## Ti3NbRu in R3m
rev-vdW-DF2 results
average volume per atom: 16.0 A^3/atom

## HfSn3Zr4N2 in Fmmm
PBEsol results
density of states within about 0.2 eV of the Fermi energy: 0.689 states/eV per atom

## KSnH in Ama2
PBEsol results
reciprocal of the direction-averaged inverse hole effective mass: 0.421 mₑ
modulus of rigidity (Hill average): 9.24 GPa
E_VRH: 23.24 GPa
VRH Poisson's ratio: 0.257
polycrystalline longitudinal sound velocity: 2.927 km s⁻¹

## TlZnF3 in Pm-3m
TASK results
calculated band gap: 6.00 eV

## GaN, +2% biaxial strain in the (10-10) plane
GFN1-xTB (tight binding) results
total energy per atom referenced to zero strain: 6.248 meV/atom
mean biaxial stress (tension positive): 3.754 GPa

## Al2WO6 in P-31m, -3.6% biaxial strain in the (0001) plane
PBEsol results
average volume per atom: 8.9 A^3/atom

## Sn3HgS4 in Cmmm
PBEsol results
density of states within about 0.2 eV of the Fermi energy: 0.205 states/eV per atom

## In2Al3PAs4 in I-4m2
CAM-B3LYP results
calculated smallest direct gap: 4.314 eV

## Mn2AlPd9 in P-3m1
r2SCAN results
mass density: 10.29 g/cc
mean nearest-neighbour distance: 2.733 angstrom
cell length a: 5.507 angstrom
cell length c: 6.730 angstrom
Mn–neighbour distance averaged over the 12 closest atoms: 2.757 angstrom
Al–neighbour distance averaged over the 12 closest atoms: 2.741 angstrom

## AuAg3In2 in Pm
HSE06 results
remark: without LO-TO splitting
maximum zone-center phonon frequency (no LO-TO splitting): 148 cm⁻¹

## Sn3Si2Ge in Cm
HISS results
calculated band gap: 1.05 eV

## AgCuHgSnS4 in I-4, +1.5% biaxial strain in the (100) plane
HSE06 results
average volume per atom: 23.4 A^3/atom

## TaNb2Mo3Al2 in C2
r2SCAN results
remark: doubtful
electron-phonon coupling strength λ: 0.951
mean free path l_e of conduction electrons at room temperature: 1.425 nm

## MnCo7 in Fm-3m
HSE06 results
calculated band gap: 0.00 eV

## Bi2ZrO5 in Cmc21
r2SCAN results
remark: without LO-TO splitting
maximum zone-center phonon frequency (no LO-TO splitting): 802 cm⁻¹

## MgCdGe2As4 in I-4, -1% uniaxial strain along [100]
PBE0 results
lowest zone-center optical phonon frequency (negative if imaginary): 60.17 cm⁻¹

## MoTiSiGe3 in C2, -2.25% biaxial strain in the (010) plane
r2SCAN results
first-shell Si bond distance (max.): 3.333 angstrom
strain perpendicular to the (010) plane: 2.335 %

## Fe2CoNiPd4P4 in I-42m
HSE06 results
B_0: 204 GPa

## ZrO2 in P42/nmc, +2% biaxial strain in the (100) plane
GW (G0W0@PBEsol) results
calculated band gap: 5.67 eV
experimental value: unstrained ZrO2 (tetragonal, P42/nmc): band gap = 5.8 eV

## K2NaAu3C6 in C2/m
r2SCAN results
average volume per atom: 21.8 A^3/atom

## Ba4PbO5 in I4
TM results
reciprocal of the direction-averaged inverse hole effective mass: 1.268 mₑ

## Mg3Hf2TiIr3Ga3 in Imm2
PBEsol results
calculated band gap: 1.07 eV

## Ga2Al3P4As in Imm2, +2.4% biaxial strain in the (010) plane, other dimensions held
r2SCAN results
lowest zone-center optical phonon frequency (negative if imaginary): 81.13 cm⁻¹
one-third of the trace of the high-frequency dielectric tensor: 8.483
static refractive index n(0) averaged over directions: 2.913

## rock-salt MgSe in Fm-3m, +1.8% shear strain between [110] and [001]
PET-OMAD-S (machine-learned potential) results
lowest zone-center optical phonon frequency (negative if imaginary): 187.4 cm⁻¹
κ_l,avg (300 K): 9.960 W/mK
average κ_L at room temperature (isotopically pure): 10.22 W/mK

## GaAl2N3 in P3m1
PET-OMat-S (machine-learned potential) results
average volume per atom: 11.0 A^3/atom

## MoBr6 in R-3, at 2 GPa
LDA results
remark: doubtful: the gap is so narrow that the bands may be crossed or inverted
calculated band gap: 0.08 eV

## BaY2O4 in Fd-3m
r²SCAN+D3(BJ)-ATM results
formation energy per atom: -3.60 eV per atom

## BaAg2HfSe2S2 in C2
rev-vdW-DF2 results
average volume per atom: 26.4 A^3/atom

## CaCo3SnGe in P-6m2
r2SCAN results
density of states within about 0.2 eV of the Fermi energy: 0.721 states/eV per atom
modulus of rigidity (Hill average): 69.64 GPa
E_VRH: 175.5 GPa
elastic tensor component C11: 180.5 GPa
elastic tensor component C12: 57.60 GPa
elastic tensor component C13: 99.81 GPa

## BaAg2TiF8 in P2/m, +0.75% biaxial strain in the (100) plane
r2SCAN results
total energy per atom referenced to zero strain: 0.457 meV/atom
mean biaxial stress (tension positive): 0.610 GPa

## Mo2CoB2 in Immm
vdW-DF-cx results
calculated band gap: 0.00 eV

## L12 Fe3Ga in Pm-3m, +1% biaxial strain in the (001) plane
HSE03 results
calculated band gap: 0.00 eV